Simulation summary

Mo2S3 (molybdenum(III) sulfide) in P2_1/m
functional: LAK
remark: doubtful: it includes the strain energy of another functional's geometry
heat of formation: -0.80 eV per atom
expt.: formation enthalpy = -102 kcal/mol (298 K)

GeO2 (germanium oxide) in C2/m
functional: DFT-r2SCAN
heat of formation: -1.77 eV per atom
expt.: GeO2 (phase not stated): formation enthalpy = -580 kJ/mol (298 K)

WMoSSe3 in Pmc2_1
functional: r2SCAN+D3(BJ)
heat of formation: -0.77 eV per atom

Sn2Ge3SeTe4 in R3m
functional: SCAN+rVV10
remark: doubtful: it includes the strain energy of another functional's geometry
heat of formation: -0.14 eV per atom

Cs4Tl4Te4SeS in P-1
functional: DFT-PBEsol
heat of formation: -0.63 eV per atom

Ca2CdSbBi in Cmc2_1
functional: DFT-r2SCAN
heat of formation: -0.89 eV per atom

Ta6C5 in C2/m
functional: r2SCAN+rVV10
heat of formation: -0.77 eV per atom

LaY4Al2 in R-3m
functional: SevenNet-l3i5 (machine-learned potential)
heat of formation: -0.24 eV per atom

B7N5P2 in R3m
functional: r2SCAN+D4
heat of formation: -0.64 eV per atom

CsClF in I4/mmm
functional: DFT-r2SCAN
heat of formation: -2.01 eV per atom

Li2RaSnSe4 in I-42m
functional: DFT-PBEsol
heat of formation: -1.14 eV per atom

Zr3Ir2PdAl3 in P-62m
functional: BEEF-vdW
remark: doubtful: it includes the strain energy of another functional's geometry
heat of formation: -0.86 eV per atom

FrLi3S2 in P-3m1
functional: DFT-r2SCAN
heat of formation: -1.16 eV per atom

BaIn3Bi2 in C2/m
functional: DFT-HSE06
remark: doubtful: it includes the strain energy of another functional's geometry
heat of formation: -0.35 eV per atom

AgAlSe2 (silver aluminum diselenide) in Pna2_1
functional: MS-B86bl
remark: doubtful: it includes the strain energy of another functional's geometry
heat of formation: -0.59 eV per atom

MgHg2Se3 in Imm2
functional: BEEF-vdW
remark: doubtful: it includes the strain energy of another functional's geometry
heat of formation: -0.45 eV per atom